First-principles data

hydroxylated (-111) surface of monoclinic HfO2 with 2.3 terminal and 2.3 bridging OH groups per nm², surface O atom (bonded to 2 Hf, and to C of the adsorbate; 0.7 Å below the adsorbate-free surface's top heavy atom) beside intact adsorbed Co(CO)3(NO), coverage = 0.76/nm2
functional: r2SCAN+rVV10
remark: a bond of the surface opens
O-Hf bond length (min): 2.11 angstrom
longest O–Hf bond length: 2.28 angstrom
O–C bond length to the adsorbate: 1.32 angstrom